Relaxed structures from a DFT study of a recoiling Hf atom in HfO2; monoclinic baddeleyite structure, axes a < b < c, β = 99°, bonded to 7 O, 192-atom cell at 0 K, 46° from pointing at a bonded neighbour, on a line that passes 0.9 Å from the O atom 3.4 Å ahead

They can include metastable forms, forms that only their symmetry keeps from distorting, and reference structures, such as a clean host or a free molecule. Many lattices were held, and may come from another functional. Learned potentials proposed many of the starting structures, and made any amorphous part.

A supercell after a recoil (64 Hf and 128 O atoms), relaxed in r2SCAN:
192
Lattice="8.4685 0 10.3744 6.806 -5.1587 -10.4056 10.183 10.3175 -0.0208" pbc="T T T"
Hf 15.727 4.942 -9.399
Hf 12.534 2.203 -8.888
Hf 7.498 -2.862 -8.747
O 9.26 -1.793 -8.703
O 14.216 3.515 -8.593
O 5.755 -3.864 -8.043
O 10.984 1.215 -7.911
O 16.518 3.742 -7.897
O 11.534 -1.247 -7.734
O 13.351 1.647 -7.054
O 8.176 -3.26 -6.937
Hf 9.883 -2.396 -6.739
Hf 15.12 2.764 -6.719
Hf 12.137 0.168 -6.275
O 8.835 -0.75 -6.086
O 19.09 4.315 -6.123
O 13.726 4.356 -6.126
O 13.854 -0.904 -6.022
O 15.683 1.248 -5.354
O 10.557 -3.821 -5.303
O 10.578 1.263 -5.306
O 15.38 6.605 -5.174
O 11.084 -1.357 -5.09
O 6.029 -1.323 -5.123
O 15.95 3.687 -5.074
O 10.889 3.666 -4.95
O 12.885 0.853 -4.399
O 7.756 0.781 -4.35
Hf 19.444 5.003 -4.341
O 12.683 5.938 -4.298
Hf 14.625 4.969 -4.19
Hf 9.496 -0.26 -4.14
Hf 14.596 -0.245 -4.145
O 17.78 5.895 -4.105
Hf 6.559 -2.837 -3.715
Hf 11.683 -2.822 -3.674
Hf 6.608 2.319 -3.714
Hf 16.778 2.347 -3.742
Hf 11.704 2.326 -3.649
Hf 11.703 7.618 -3.639
O 8.363 -1.814 -3.487
O 8.349 3.3 -3.498
O 18.575 3.332 -3.486
O 3.266 -1.742 -3.413
O 13.423 -1.729 -3.406
O 13.385 3.449 -3.437
Hf 8.753 5.171 -3
O 15.227 1.24 -2.751
O 10.15 -3.956 -2.702
O 5.045 1.241 -2.714
O 10.133 1.218 -2.692
O 15.184 6.371 -2.666
O 10.207 6.496 -2.603
O 10.647 -1.272 -2.5
O 15.76 -1.251 -2.528
O 5.552 -1.245 -2.514
O 15.749 3.904 -2.522
O 20.89 3.798 -2.369
O 10.523 3.947 -2.356
O 12.482 -3.505 -1.782
O 12.444 1.722 -1.775
O 17.494 1.75 -1.776
O 7.306 1.768 -1.75
O 12.451 6.944 -1.723
O 17.437 6.994 -1.681
Hf 9.034 -2.388 -1.56
Hf 14.194 -2.388 -1.55
Hf 14.189 2.79 -1.574
Hf 19.198 2.796 -1.592
Hf 9.109 2.631 -1.487
Hf 14.2 7.949 -1.523
Hf 6.17 0.206 -1.098
Hf 11.32 0.174 -1.092
Hf 16.367 0.178 -1.11
O 8.034 4.405 -1.105
Hf 16.354 5.382 -1.132
Hf 21.427 5.367 -1.118
Hf 11.364 5.374 -1.034
O 2.903 -0.788 -0.854
O 7.945 -0.776 -0.888
O 18.16 -0.796 -0.895
O 18.172 4.386 -0.878
O 13.002 -0.902 -0.835
O 23.169 4.231 -0.766
O 13.041 4.296 -0.835
O 14.856 -3.892 -0.205
O 14.806 1.311 -0.154
O 9.746 1.291 -0.091
O 4.625 1.362 -0.101
O 19.908 1.379 -0.145
O 9.727 6.508 -0.084
O 14.795 6.488 -0.11
O 19.918 6.538 -0.125
O 10.358 8.975 0.009
O 15.31 -1.375 0.073
O 5.157 -1.317 0.102
O 10.194 -1.278 0.066
O 15.338 3.806 0.063
O 5.174 3.867 0.066
O 10.178 3.783 0.151
O 20.476 3.95 0.352
O 6.991 6.042 0.697
O 17.055 0.748 0.835
O 12.046 0.834 0.794
O 6.918 0.851 0.808
O 22.23 6.031 0.814
O 1.814 0.783 0.851
O 12.005 5.897 0.868
O 17.026 5.936 0.855
Hf 18.797 -0.258 1.047
Hf 8.613 -0.183 1.044
Hf 13.771 -0.251 1.056
Hf 3.559 -0.218 1.096
Hf 8.721 4.949 1.077
Hf 13.783 4.923 1.081
Hf 18.693 4.901 1.086
Hf 10.81 -2.604 1.47
Hf 10.897 2.337 1.525
Hf 15.932 2.332 1.461
Hf 5.758 2.379 1.517
Hf 10.897 7.522 1.533
Hf 15.921 7.542 1.495
O 17.759 3.234 1.634
O 7.534 -1.78 1.706
O 7.504 3.451 1.691
O 12.67 8.487 1.679
O 12.533 -1.696 1.754
O 12.622 3.39 1.754
Hf 21.58 5.031 2.437
O 9.303 1.225 2.472
O 14.383 1.223 2.451
O 4.199 1.25 2.495
O 9.277 6.33 2.501
O 19.6 6.255 2.476
O 14.439 6.358 2.476
O 9.786 -1.264 2.688
O 14.872 -1.254 2.667
O 9.806 3.871 2.708
O 14.923 3.876 2.652
O 14.911 9.081 2.669
O 19.981 3.834 2.839
O 21.764 6.822 3.345
O 6.511 1.732 3.369
O 11.618 1.727 3.412
O 16.595 1.792 3.444
O 11.585 6.883 3.415
O 16.654 7.009 3.413
Hf 13.358 2.782 3.648
Hf 13.375 -2.469 3.671
Hf 18.327 2.716 3.697
Hf 8.232 2.779 3.651
Hf 13.322 7.97 3.671
Hf 18.353 8.055 3.655
O 17.449 4.501 3.949
Hf 15.647 5.347 4.035
Hf 5.296 0.242 4.117
Hf 10.474 0.21 4.117
Hf 15.508 0.167 4.086
Hf 10.453 5.338 4.103
O 7.092 -0.76 4.339
O 12.186 4.288 4.346
O 12.159 -0.902 4.357
Hf 19.963 5.286 4.63
O 13.946 1.311 5.055
O 8.893 1.36 5.057
O 13.926 6.515 5.082
O 14.513 3.817 5.24
O 18.855 6.757 5.184
O 9.396 -1.228 5.308
O 9.371 3.816 5.288
O 14.566 9.02 5.295
O 16.17 5.987 5.946
O 6.105 0.916 5.971
O 11.197 0.854 6.001
O 11.158 5.961 6.017
Hf 12.904 -0.246 6.229
Hf 12.924 4.964 6.208
Hf 7.8 -0.153 6.253
Hf 10.041 2.388 6.669
Hf 15.035 7.614 6.657
O 11.784 3.42 6.927
O 16.819 8.635 6.973
O 8.483 1.279 7.638
O 13.546 6.4 7.702
O 14.078 3.926 7.841
O 19.123 9.121 7.86
O 16.026 6.672 8.4
O 10.761 1.795 8.601
Hf 12.49 2.805 8.826
Hf 17.604 8.036 8.865
Hf 9.662 0.254 9.264
Hf 14.587 5.371 9.274
